First-principles data

According to ωB97X-D3(BJ), the transition state of the gas-phase abstraction Ir(acac)3 + OH → Ir(CH3C(O)CHC(CH2)O)(acac)2 + H2O (doublet path; acac: acetylacetonate) has a magnitude of the imaginary frequency of 1295 cm-1, a total Hirshfeld charge on the first reactant's atoms of 0.12 e and a net spin population on the first reactant's atoms of 0.37.